Q: What does r2SCAN meta-GGA give for tetragonal Sc$_4$PtIn$_3$(110) (space group #123) (film 11.4 angstroms in thickness)?
A: The work function is 3.77 eV.

Q: What does r2SCAN meta-GGA give for cubic ZnCuAl$_4$O$_8$ (space group #216)?
A: The volume is 9.4 Å³/atom.

Task: estimate the r2SCAN meta-GGA result for an Au dopant on an Ir site (Au$_{Ir}$) in hexagonal Y$_5$Ir$_3$ (space group #193) (site fraction 1/12).
Answer: lattice constant a 8.334 Å, lattice constant c 6.250 Å, mean distance from the doped site to its 11 nearest neighbours 3.207 Å and change in volume per atom 0.830 %

Q: What does DFT (PBEsol) give for a Ni dopant on a Si site (Ni$_{Si}$) in orthorhombic Ru$_2$Si (space group #62) (site fraction 1/8)?
A: The density of states within about 0.4 eV of the Fermi level is 0.882 states/eV per atom.